TiSi2 (P3212), Ta-for-Ti substitution, substitution level 1/9; HISS; DOS near E_F (about ±0.4 eV): 0.272 states/eV per atom
MgMn2F6 (R-3), (0001) face, t_film = 10.1 Å; hybrid DFT (HSE06); mean nearest-neighbour distance: 2.051 Å; vertical distance between the film's topmost and bottommost nuclei: 6.837 Å; shortest nearest-neighbor distance: 2.025 Å
Be12Au (I4/mmm), Li-for-Au substitution, substitution level 1/4; DFT (PBEsol); DOS near E_F (about ±0.4 eV): 0.241 states/eV per atom
LiAuH2 (R-3m), (10-10) face, t_film = 9.1 Å; DFT (PBEsol); conduction band minimum below the vacuum level: 3.57 eV
Au3VSe4 (P-43m); PBEsol+DMFT; maximum long-time d-shell magnetic moment in the paramagnetic phase: 0.119 Bohr magnetons; max. instantaneous d moment: 1.795 Bohr magnetons
Ta2ReS5Se (Cm), neutral Ta vacancy, simulation box of 36 atoms; rVV10; DOS near E_F (about ±0.4 eV): 0.490 states/eV per atom
Ga3AlN2P2 (R3m), (11-20) surface, 3.5 Å film; hybrid DFT (HSE06); ionization energy: 6.38 eV
Sr2PtH6 (Cmce), (110) face, t_film = 10.3 Å; vdW-DF2; calculated band gap E_g: 1.96 eV
In2Al2AsSb3 (P3m1), (11-20) surface, 6.6 Å film; DFT (r2SCAN); specific surface energy: 0.52 J m⁻²
Sc4GeC2Bi (P-6m2), neutral C vacancy, 32-atom simulation cell, with respect to the elemental phases; DFT (r2SCAN); formation energy E_f: 2.21 eV
Mg3Zn5O8 (R3m), neutral Zn vacancy (site 2 of 5), 48-atom simulation cell, with respect to the elemental phases; DFT (PBEsol); formation energy E_f: 5.72 eV
Ca4PtAu, (001) film, about 11 Å thick (on the ordered crystal's own axes); hybrid DFT (HSE06); calculated band gap E_g: 0.00 eV
NiBiO4 (I41md), (110) face, t_film = 7.1 Å; DFT (r2SCAN); conduction band minimum below the vacuum level: 6.46 eV
Co2PdCuO (P4/mmm); PBEsol+SOC; DOS near E_F (about ±0.4 eV): 1.062 states/eV per atom; highest spin magnetic moment among all atomic sites: 1.337 Bohr magnetons; maximum absolute local orbital moment: 0.057 Bohr magnetons
Ag2CO3 (P21/m), Ni substituting for C, 1 in 6; r²SCANh; highest spin magnetic moment among all atomic sites: 1.962 Bohr magnetons
TiIrRhIn (I-4m2), Mg-for-In substitution, substitution level 1/8; PET-MAD-S 1.6 (machine-learned potential); substitutional energy: -0.35 eV
PtSbSe (Pmn21), (010) face, t_film = 15.5 Å; MACE-MPA-0 (machine-learned potential); specific surface energy: 1.13 J m⁻²
Y2Ni2Ga (Immm); BEEF-vdW; DOS near E_F (about ±0.4 eV): 0.780 states/eV per atom
Cu2BiO4 (C2/c), Sn-for-Bi substitution, substitution level 1/4; DFT (PBEsol) (remark: doubtful: it relaxed to a cell whose proportions differ from the given one's by over 8%); DOS near E_F (about ±0.4 eV): 0.442 states/eV per atom; near-E_F spin polarization: 11.64 %; net spin magnetic moment per cell: 2.612 Bohr magnetons; highest spin magnetic moment among all atomic sites: 0.283 Bohr magnetons
Nb2Au (P4/nmm), (100) face, t_film = 5.0 Å; r²SCAN+rVV10; DOS near E_F (about ±0.2 eV): 0.724 states/eV per atom
Bi3Sb3S4Te5 (P1), sheet, layer count 2; sX-LDA; calculated smallest direct gap: 0.630 eV
Pb5SnS6 (C2/m), (010) face, t_film = 6.2 Å; DFT (PBEsol); calculated band gap E_g: 0.00 eV
Ir2Ni (Pnma), neutral Ir vacancy (site 1 of 2), 24-atom cell, Ir-rich; rev-vdW-DF2 (remark: doubtful: it includes the strain energy of another functional's geometry); formation energy E_f: 1.61 eV
NbSeTe (R3m), sheet, layer number N = 1; r²SCAN+D3(BJ); calculated band gap E_g: 0.00 eV